Within MACE-MPA-0 (machine-learned potential), Fe₂CaPAs in I4mm (under uniaxial strain of -3% in the [100] direction) is found to have an elastic strain energy of 7.485 meV per atom and a uniaxial stress σ (positive in tension) of -5.051 GPa.
Within r2SCAN+rVV10, AlInO₃ in R3c (remark: doubtful: it includes the strain energy of another functional's geometry) is found to have a ΔEf of -2.63 eV/atom.
Within PBE, AuNi2 in I4/mmm (spins alternating (100) planes) is found to have a net magnetic moment μ of 0.00 μB per atom.
Al₃Cu₂AgO₆ in C2/m (biaxially strained by -1.5% in the (001) plane) was studied in PBE, where its calculated bandgap equals 1.77 eV.